Simulation summary

formula, case, theory, remark, result
polar orthorhombic (Pca21) HfO2 with Ca on 3.12% of the cation sites and Ta on 6.25% of the cation sites, "stress-free, one quasi-random Hf29Ta2CaO64 cell, lowest unconstrained path found for polarization reversal in 32 formula units", r2SCAN, not checked against measurements, switching barrier 61.5 meV per formula unit
wurtzite AlN with Li on 12.5% of the cation sites and Si on 25% of the cation sites, "stress-free, one quasi-random Al30Si12Li6N48 cell, uniform polarization reversal through the layered hexagonal structure", HSE06 on r²SCAN+rVV10 geometries, not checked against measurements, switching barrier 224.2 meV per formula unit
"wurtzite GaN alloyed with Li and Nb at 16.7% and 16.7% of the cation sites, respectively", "stress-free, one quasi-random Ga32Li8Nb8N48 cell, uniform polarization reversal through the layered hexagonal structure", PBEsol, "not checked against measurements; a structure has almost no gap, so the k-mesh may be too coarse", "switching barrier 157.7 meV per formula unit; energy of the reversed state relative to the start, with the dopants left in place -5.6 meV per formula unit"
polar orthorhombic (Pca21) HfO2 with Tm on 12.5% of the cation sites and compensating vacancies on 3.12% of the O sites, "stress-free, one quasi-random Hf28Tm4O62 cell, uniform polarization reversal with oxygen crossing the cation planes, through Pbcm", PBEsol, not checked against measurements, "switching barrier 177.5 meV per formula unit; energy of the reversed state relative to the start, with the dopants left in place 18.1 meV per formula unit; spontaneous polarization (half the charge switched along c) 69.7 μC/cm²"
polar o-HfO2 with 12.5% of the cations replaced by Ce, "(001) film at 0% biaxial strain, one quasi-random Hf28Ce4O64 cell, uniform polarization reversal through the tetragonal structure", LDA, not checked against measurements, "switching barrier 52.4 meV per formula unit; energy of the reversed state relative to the start, with the dopants left in place 3.8 meV per formula unit; spontaneous polarization (half the charge switched along c) 50.6 μC/cm²"
"wurtzite GaN alloyed with Mg and Ge at 16.7% and 16.7% of the cation sites, respectively", "stress-free, one quasi-random Ga32Mg8Ge8N48 cell, uniform polarization reversal through the layered hexagonal structure", HSE06 on r²SCAN+rVV10 geometries, not checked against measurements, switching barrier 414.5 meV per formula unit
"wurtzite AlN alloyed with Ca and Zr at 16.7% and 16.7% of the cation sites, respectively", "(0001) film at -3% biaxial strain, one quasi-random Al32Ca8Zr8N48 cell, uniform polarization reversal through the layered hexagonal structure", HSE06 on r²SCAN+rVV10 geometries, not checked against measurements; the saddle didn't fully converge, switching barrier 438.5 meV per formula unit
polar orthorhombic (Pca21) ZrO2, "(011) film at 0% biaxial strain, lowest unconstrained path found for polarization reversal in 32 formula units", LDA, not checked against measurements, switching barrier 41.7 meV per formula unit
"Si,Sn-codoped polar orthorhombic HfO2 (Pca2₁) with 3.12% Si and 3.12% Sn on the cation sites", "stress-free, one quasi-random Hf30SiSnO64 cell, uniform polarization reversal with the polar and spacer layers swapping roles", r²SCAN+rVV10, not checked against measurements; another path to the same state is lower, switching barrier 52.5 meV per formula unit
"wurtzite AlN alloyed with Mg and Si at 8.33% and 8.33% of the cation sites, respectively", "(0001) film at +3% biaxial strain, one quasi-random Al40Mg4Si4N48 cell, uniform polarization reversal through the layered hexagonal structure", HSE06 on r²SCAN+rVV10 geometries, not checked against measurements, switching barrier 208.3 meV per formula unit
"wurtzite Al0.75Sc0.25N alloyed with Mg and Zr at 4.17% and 4.17% of the cation sites, respectively", "stress-free, one quasi-random Al32Sc12Zr2Mg2N48 cell, lowest unconstrained path found for polarization reversal in 48 formula units", HSE06 on r²SCAN+rVV10 geometries, not checked against measurements, switching barrier 63.8 meV per formula unit
wurtzite ZnO doped with 16.7% Co on the cation sites, "stress-free, one quasi-random Zn40Co8O48 cell, lowest unconstrained path found for polarization reversal in 48 formula units", LDA, "not checked against measurements; a structure has almost no gap, so the k-mesh may be too coarse", switching barrier 66.3 meV per formula unit
polar Pca2₁ ZrO2 with cation-site Sc and anion-site H fractions of 3.12% and 1.56% respectively, "stress-free, one quasi-random Zr31ScO63H cell, uniform polarization reversal with the polar and spacer layers swapping roles", r²SCAN+rVV10, not checked against measurements; the band's highest image may be no saddle; another path to the same state is lower, switching barrier 114.1 meV per formula unit
"wurtzite AlN alloyed with B and La at 8.33% and 8.33% of the cation sites, respectively", "stress-free, one quasi-random Al40B4La4N48 cell, lowest unconstrained path found for polarization reversal in 48 formula units", LDA, not checked against measurements, switching barrier 53.7 meV per formula unit
wurtzite AlN co-doped with 4.17% C and 4.17% O on the anion sublattice, "stress-free, Al48C2N44O2 cell, uniform polarization reversal through the layered hexagonal structure", r²SCAN+rVV10, not checked against measurements, "switching barrier 206.5 meV per formula unit; energy of the reversed state relative to the start, with the dopants left in place 0.0 meV per formula unit; spontaneous polarization (half the charge switched along c) 133.8 μC/cm²"
polar orthorhombic (Pca21) HfO2 with Er on 6.25% of the cation sites and compensating vacancies on 1.56% of the O sites, "(001) film at -2% biaxial strain, one quasi-random Hf30Er2O63 cell, uniform polarization reversal through the tetragonal structure", r²SCAN+rVV10, not checked against measurements, "switching barrier 63.2 meV per formula unit; energy of the reversed state relative to the start, with the dopants left in place 18.4 meV per formula unit; spontaneous polarization (half the charge switched along c) 54.8 μC/cm²"
"Mg,W-codoped polar orthorhombic Hf0.5Zr0.5O2 (Pca2₁) with 3.12% Mg and 3.12% W on the cation sites", "stress-free, one quasi-random Hf15Zr15MgWO64 cell, uniform polarization reversal with the polar and spacer layers swapping roles", HSE06 on r²SCAN+rVV10 geometries, "not checked against measurements; may be too low, as this method's own top may lie elsewhere; another path to the same state is lower", switching barrier 29.8 meV per formula unit
"wurtzite GaN alloyed with Li and Zr at 12.5% and 25% of the cation sites, respectively", "stress-free, one quasi-random Ga30Zr12Li6N48 cell, uniform polarization reversal through the layered hexagonal structure", r²SCAN+rVV10, not checked against measurements, "switching barrier 146.9 meV per formula unit; energy of the reversed state relative to the start, with the dopants left in place -2.2 meV per formula unit; spontaneous polarization (half the charge switched along c) 108.0 μC/cm²"
polar orthorhombic (Pca21) HfO2 with In on 6.25% of the cation sites and compensating vacancies on 1.56% of the O sites, "(001) film at 0% biaxial strain, one quasi-random Hf30In2O63 cell, uniform polarization reversal with oxygen crossing the cation planes, through Pbcm", LDA, not checked against measurements, "switching barrier 177.7 meV per formula unit; energy of the reversed state relative to the start, with the dopants left in place 12.4 meV per formula unit; spontaneous polarization (half the charge switched along c) 67.8 μC/cm²"
wurtzite AlN with In on 4.17% of the cation sites and Gd on 4.17% of the cation sites, "stress-free, one quasi-random Al44In2Gd2N48 cell, lowest unconstrained path found for polarization reversal in 48 formula units", r²SCAN+rVV10, not checked against measurements, switching barrier 82.6 meV per formula unit
wurtzite AlN with Sr on 8.33% of the cation sites and Hf on 8.33% of the cation sites, "stress-free, one quasi-random Al40Sr4Hf4N48 cell, lowest unconstrained path found for polarization reversal in 48 formula units", r²SCAN+rVV10, not checked against measurements, switching barrier 75.4 meV per formula unit
polar orthorhombic (Pca21) ZrO2 with Lu on 6.25% of the cation sites and compensating vacancies on 1.56% of the O sites, "(111) film at 0% biaxial strain, one quasi-random Zr30Lu2O63 cell, lowest unconstrained path found for polarization reversal in 32 formula units", r2SCAN, not checked against measurements, switching barrier 28.2 meV per formula unit
polar Pca2₁ ZrO2 with cation-site Y and anion-site Cl fractions of 3.12% and 1.56% respectively, "stress-free, one quasi-random Zr31YO63Cl cell, lowest unconstrained path found for polarization reversal in 32 formula units", r²SCAN+rVV10, not checked against measurements, switching barrier 42.0 meV per formula unit
polar o-HfO2 with 12.5% of the cations replaced by Ti, "(001) film at -2% biaxial strain, one quasi-random Hf28Ti4O64 cell, uniform polarization reversal through the tetragonal structure", PBEsol, not checked against measurements; the tetragonal structure is distorted, "switching barrier 90.5 meV per formula unit; energy of the reversed state relative to the start, with the dopants left in place 1.8 meV per formula unit; spontaneous polarization (half the charge switched along c) 63.1 μC/cm²"
"Sc-doped, O-deficient Pca2_1 ZrO2 with Sc on 6.25% of cation sites and O vacancies on 1.56% (charge-compensating) plus 3.12% (uncompensated) of the O sites", "stress-free, one quasi-random Zr30Sc2O61 cell, lowest unconstrained path found for polarization reversal in 32 formula units", r²SCAN+rVV10, not checked against measurements; may be too high; the saddle is unconfirmed; its saddle is one of uniform reversal; a path that begins at a vacancy wasn't tried, switching barrier 27.3 meV per formula unit
polar orthorhombic (Pca21) HfO2 with Mg on 6.25% of the cation sites and compensating vacancies on 3.12% of the O sites, "(111) film at +2% biaxial strain, one quasi-random Hf30Mg2O62 cell, uniform polarization reversal with oxygen crossing the cation planes, through Pbcm", r2SCAN, not checked against measurements, "switching barrier 192.4 meV per formula unit; energy of the reversed state relative to the start, with the dopants left in place 24.6 meV per formula unit; spontaneous polarization (half the charge switched along c) 73.0 μC/cm²"
"Si/C co-substituted wurtzite Al0.67Sc0.33N (8.33% of cation sites Si, 8.33% of anion sites C)", "stress-free, one quasi-random Al28Sc16Si4C4N44 cell, uniform polarization reversal through the layered hexagonal structure", LDA, not checked against measurements, "switching barrier 104.5 meV per formula unit; energy of the reversed state relative to the start, with the dopants left in place 44.3 meV per formula unit; spontaneous polarization (half the charge switched along c) 107.9 μC/cm²"
polar orthorhombic (Pca21) HfO2 with Ho on 6.25% of the cation sites and compensating vacancies on 1.56% of the O sites, "stress-free, one quasi-random Hf30Ho2O63 cell, uniform polarization reversal through the tetragonal structure", HSE06 on r²SCAN+rVV10 geometries, not checked against measurements; the tetragonal structure is distorted, switching barrier 61.7 meV per formula unit
polar orthorhombic (Pca21) HfO2 with uncompensated vacancies on 3.12% of the O sites, "(001) film at +2% biaxial strain, Hf32O62 cell, uniform polarization reversal with the polar and spacer layers swapping roles", r²SCAN+rVV10, not checked against measurements; the path passes a structure below both polar states, switching barrier 36.4 meV per formula unit
polar orthorhombic (Pca21) ZrO2 with In on 6.25% of the cation sites and compensating vacancies on 1.56% of the O sites, "(001) film at +2% biaxial strain, one quasi-random Zr30In2O63 cell, uniform polarization reversal through the tetragonal structure", LDA, "not checked against measurements; the tetragonal structure is no minimum here, so the path may pass by others", "switching barrier 31.7 meV per formula unit; energy of the reversed state relative to the start, with the dopants left in place 2.7 meV per formula unit; spontaneous polarization (half the charge switched along c) 46.4 μC/cm²"
polar orthorhombic (Pca21) ZrO2 with Ba on 3.12% of the cation sites and W on 3.12% of the cation sites, "stress-free, one quasi-random Zr30BaWO64 cell, uniform polarization reversal with oxygen crossing the cation planes, through Pbcm", PBEsol, not checked against measurements, "switching barrier 121.4 meV per formula unit; energy of the reversed state relative to the start, with the dopants left in place 0.4 meV per formula unit; spontaneous polarization (half the charge switched along c) 66.8 μC/cm²"
wurtzite ZnO doped with 25% Be on the cation sites, "(0001) film at +2% biaxial strain, one quasi-random Zn36Be12O48 cell, uniform polarization reversal through the layered hexagonal structure", r²SCAN+rVV10, not checked against measurements, "switching barrier 180.1 meV per formula unit; energy of the reversed state relative to the start, with the dopants left in place -2.8 meV per formula unit; spontaneous polarization (half the charge switched along c) 84.5 μC/cm²"